{"compound": "Pb(SO4)2(H2O)4²⁻ ion in water solution", "system": "octahedral, singlet, ligand bound by 2 sulfuryl O; ligand, in any protonation state: sulfate", "method": "ωB97M-V/SMD//B3LYP-D4 with 12 explicit outer waters", "total intrinsic atomic orbital charge on the outer waters [e]": -0.38}
{"compound": "[Ru(C2H3O2)2(OH)(H2O)3] in water", "system": "octahedral, doublet, ligand bound by 2 carboxyl O; ligand, in any protonation state: acetate", "method": "ωB97M-V/SMD//B3LYP-D4 with 12 explicit outer waters", "total intrinsic atomic orbital charge on the outer waters [e]": 0.01}
{"compound": "aqueous-phase [Ag(C2H2N3)2]−", "system": "linear, singlet, ligand bound by 2 ring N; ligand, in any protonation state: 1,2,4-triazole", "method": "ωB97M-V/SMD//B3LYP-D4 with 12 explicit outer waters", "total intrinsic atomic orbital charge on the outer waters [e]": -0.46}
{"compound": "aqueous [Cu(C4H5NO4)(H2O)2]", "system": "square pyramidal, doublet, ligand bound by 1 amine N and 2 carboxyl O; ligand, in any protonation state: L-aspartate", "method": "ωB97M-V/SMD//B3LYP-D4 with 12 explicit outer waters", "total intrinsic atomic orbital charge on the outer waters [e]": -0.07}
{"compound": "[Sb(C2H3O2)2(OH)(H2O)] in water", "system": "seesaw, singlet, ligand bound by 2 carboxyl O; ligand, in any protonation state: acetate", "method": "ωB97M-V/SMD//B3LYP-D4 with 12 explicit outer waters", "total intrinsic atomic orbital charge on the outer waters [e]": -0.06}
{"compound": "aqueous-phase [TaO(C2H4NO2)2(OH)2]−", "system": "pentagonal bipyramidal, singlet, ligand bound by 2 amine N and 2 carboxyl O; ligand, in any protonation state: glycinate", "method": "ωB97M-V/SMD//B3LYP-D4 with 12 explicit outer waters", "total intrinsic atomic orbital charge on the outer waters [e]": -0.45}
{"compound": "aqueous [La(C6H5O7)(OH)(H2O)5]⁻", "system": "square antiprismatic, singlet, ligand bound by 2 carboxyl O, protonated at alcohol O; ligand, in any protonation state: citrate", "method": "ωB97M-V/SMD//B3LYP-D4 with 12 explicit outer waters", "total intrinsic atomic orbital charge on the outer waters [e]": -0.23}
{"compound": "MoO2(C6H4O2)2²⁻ ion in water solution", "system": "octahedral, singlet, ligand bound by 4 phenolic O; ligand, in any protonation state: catecholate", "method": "ωB97M-V/SMD//B3LYP-D4 with 12 explicit outer waters", "total intrinsic atomic orbital charge on the outer waters [e]": -0.43}
{"compound": "[MoO(NO3)(OH)2(H2O)2] in water", "system": "octahedral, doublet, ligand bound by 1 O; ligand, in any protonation state: nitrate", "method": "ωB97M-V/SMD//B3LYP-D4 with 12 explicit outer waters", "total intrinsic atomic orbital charge on the outer waters [e]": 0.08}
{"compound": "aqueous [Ce(C2H6O7P2)(H2O)6]⁺", "system": "capped square antiprismatic, doublet, ligand bound by 1 alcohol OH and 2 phosphoryl O, protonated at coordinated alcohol O and phosphoryl O ×2; ligand, in any protonation state: 1-hydroxyethane-1,1-diphosphonate", "method": "ωB97M-V/SMD//B3LYP-D4 with 12 explicit outer waters", "total intrinsic atomic orbital charge on the outer waters [e]": 0.27}
{"compound": "Ti(C7H5O3)(OH)(H2O)3²⁺ (aq)", "system": "octahedral, singlet, ligand bound by 1 carboxyl O and 1 phenolic O, protonated at carboxyl O; ligand, in any protonation state: salicylate", "method": "ωB97M-V/SMD//B3LYP-D4 with 12 explicit outer waters", "total intrinsic atomic orbital charge on the outer waters [e]": 0.79}
{"compound": "aqueous-phase [Sn(HPO4)(OH)3(H2O)2]−", "system": "octahedral, singlet, ligand bound by 1 phosphoryl O, protonated at phosphoryl O; ligand, in any protonation state: phosphate", "method": "ωB97M-V/SMD//B3LYP-D4 with 12 explicit outer waters", "total intrinsic atomic orbital charge on the outer waters [e]": -0.18}